crystal	space group	system	theory	result	experiment
La2Ag2O5	C2/m	pressure: 8 GPa	r²SCAN	lattice parameter a 12.54 Å; length of lattice vector b 4.174 Å; cell parameter along the c axis 5.137 Å; ρ_calc 7.488 g/cc; average nearest-neighbor distance ⟨dNN⟩ 2.135 Å; min. Ag–1NN distance 2.070 Å	-
CdPSe3	R-3	-	r2SCAN+D3(BJ)	lattice parameter a 6.516 Å; cell parameter along the c axis 20.19 Å; ρ_calc 5.104 g/cc; average nearest-neighbor distance ⟨dNN⟩ 2.315 Å	a = 6.512 Å (rhombohedral), density = 5.12 g/cm³ (rhombohedral, experimental density)